DFT results

r²SCAN predicts that the HgAg<sub>2</sub>SiS<sub>4</sub> (120) surface (Pmn2<sub>1</sub>) (top layer Ag, then S, Hg (out of HgS), S (out of HgS) and S) has a surface formation energy of 0.2 J/m^2.